Calculated properties

According to r²SCAN+rVV10, an N atom (in C9H24HfN3; bonded to 2 C and Hf) of the adsorbed product of the step O-H* + Hf(NEtMe)4 → O-Hf(NEtMe)3* + HNEtMe on hydroxylated monoclinic HfO2(-111), with 2.3 terminal OH and 2.3 bridging OH per nm² (coverage 0.76 per nm²) (remark: the product may have lower forms) has a shortest bond length N-C of 1.45 Å, a longest bond length N-C of 1.46 Å, a bond length N-Hf of 2.06 Å and a height above the adsorbate-free surface's top heavy atom of 2.9 Å.

According to r²SCAN+rVV10, an N atom (bonded to 2 C and Hf, and to Zn of the surface) of intact adsorbed HfCp(NMe2)3 on clean a-InGaZnO4 slab (surface coverage 0.86 nm⁻²) (remark: one small patch, and a learned potential made the glass) has a shortest bond length N-C of 1.47 Å, a longest bond length N-C of 1.48 Å, a bond length N-Hf of 2.25 Å, a bond length N-Zn (to the surface) of 2.06 Å and a height above the adsorbate-free surface's top heavy atom of 0.6 Å.

At the r²SCAN+rVV10 level, an N atom (in a molecule with no bond to the surface; bonded to 2 C and Zr; one of 3 alike) of intact adsorbed ZrCp(NMe2)3 on am-SiO2 with a surface OH concentration of 4.1 per nm² (surface coverage 0.69 nm⁻²) (remark: one small patch, and a learned potential made the glass; the surface is metastable, as it has a lower form; at best metastable, as a reacted form is lower) shows a shortest bond length N-C of 1.44 Å, a longest bond length N-C of 1.46 Å, a bond length N-Zr of 2.03 Å and a height above the adsorbate-free surface's top heavy atom of 3.0 Å.

At the r²SCAN+rVV10 level, an N atom (bonded to 2 C and Zr, and to Mo of the surface; one of 3 alike) of intact adsorbed ZrCp(NMe2)3 on pristine molybdenum (110) substrate (surface coverage 0.89 nm⁻²) shows a shortest bond length N-C of 1.46 Å, a longest bond length N-C of 1.47 Å, a bond length N-Zr of 2.24 Å, a bond length N-Mo (to the surface) of 2.28 Å and a height above the adsorbate-free surface's top heavy atom of 2.4 Å.